First-principles data

formula & system & functional & effective coordination number of N & mean bond length of N [Å] \\
\hline
calcium- and titanium-codoped wurtzite AlN, with 16.7% and 16.7% of cation sites occupied, respectively & fully relaxed, single Al32Ca8Ti8N48 SQS & r²SCAN+rVV10 & 3.5 & 1.918 \\
layered hexagonal (held flat) Al0.67Sc0.33N with Y on 8.33% of the cation sites & stress-free, one quasi-random Al28Sc16Y4N48 cell & r²SCAN+rVV10 & 4.4 & 2.039 \\
La-doped rocksalt Al0.75Sc0.25N with 8.33% of the cation sites substituted & fully relaxed, single Al32Sc12La4N48 SQS & r²SCAN+rVV10 & 4.7 & 2.059 \\
wurtzite AlN with Sr on 12.5% of the cation sites and Zr on 12.5% of the cation sites & stress-free, one quasi-random Al36Sr6Zr6N48 cell & r²SCAN+rVV10 & 3.5 & 1.931 \\